{"compound": "Co7Pt6", "space_group": "R-3m", "method": "DFT (PBEsol)", "minimum optical phonon frequency ω_min at the Γ point (imaginary modes negative) [cm^-1]": 44.92}